| Crystal | System | Functional | Remark | Al solution energy referenced to α-Al2O3 and m-ZrO2 [eV per Al] | Δ(E_vac,near − E_vac,far) on doping (faces near to and far from the dopants) [eV] |
|---|---|---|---|---|---|
| vacuum-separated ZrO2 (001) slab containing 6 cation planes and constructed from the antipolar orthorhombic structure (space group Pbca) | indexed on a 10.1 × 5.3 × 5.1 Å cell, bare, doped with 2 Al for Zr and 1 O vacancy per 53 Å² cell, dopants in the second cation layer | r2SCAN on r2SCAN+rVV10 geometries | not checked against measurements; includes a lasting rearrangement of the host | 0.508 | 1.10 |